Simulation summary

r2SCAN molecular dynamics run on initially bare Cu(110), then modified (added Br: 1.4 per nm²), recoil ejection of Br from the surface, kick along the outward normal to the Br atom, which has 2 Br-Cu bonds to the surface and is outermost, 0.72 nm² cell at 0 K, one trajectory after a recoil of 3.864 eV finished: restoring force on the bromine atom at t = 17.26 fs = 1.77 eV/Å, restoring force on the bromine atom at t = 37.84 fs = 1.68 eV/Å, restoring force on the bromine atom at t = 62.62 fs = 1.25 eV/Å, restoring force on the bromine atom at t = 87.49 fs = 0.77 eV/Å, restoring force on the bromine atom at t = 122.26 fs = 0.44 eV/Å
r2SCAN molecular dynamics run on initially clean Mo(110) with 7.2 Br atoms added per nm², recoil ejection of Br from the surface, single trajectory, topmost Br bonded to 3 Mo atoms of the slab and given 3.983 eV of kinetic energy along the outward normal, 0.84 nm² supercell, T = 0 K (remark: the fragment may still share charge with the slab where its flight was stopped) finished: restoring force on the bromine atom at t = 17.1 fs = 1.68 eV/Å, restoring force on the bromine atom at t = 37.1 fs = 1.50 eV/Å, restoring force on the bromine atom at t = 60.4 fs = 1.16 eV/Å, restoring force on the bromine atom at t = 82.91 fs = 0.87 eV/Å, restoring force on the bromine atom at t = 114.22 fs = 0.57 eV/Å, restoring force on the bromine atom at t = 149.69 fs = 0.35 eV/Å